Computed values

rVV10 run on MoPt2SiGe2 (Pmc21), (110) surface, 9.9 Å film finished: workfunction = 4.8 eV
DFT-HSE06 run on hexagonal ZrFeSb (zirconium iron antimonide) (P63mc), (11-20) facet, 8.6 Å thin film (remark: doubtful) finished: workfunction = 4.1 eV
SOGGA run on (311)-oriented L1₂-ordered AgPt3 surface, 4.8 Å thin film finished: workfunction = 5.4 eV
DFT (LDA) run on (11-20)-oriented rhombohedral intermetallic SrMgZn2 surface (R-3m), 6.9 Å thin film finished: workfunction = 3.0 eV
r²SCAN+SOC run on (010)-oriented monoclinic Ir2Ba2BGe2 surface (C2/m), 6.4 Å thin film finished: workfunction = 3.1 eV
HSEsol+SOC run on monoclinic OsRuP4 (osmium ruthenium phosphide) (P2/m), (110) facet, 7.5 Å thin film (remark: doubtful) finished: workfunction = 5.0 eV
DFT-PBEsol run on (010)-oriented monoclinic intermetallic Ti4TaMn surface (C2/m), 8.9 Å thin film finished: workfunction = 4.4 eV
HSE12s run on Nb4AlC2As (P-6m2), (11-20) surface, 4.8 Å film finished: workfunction = 3.9 eV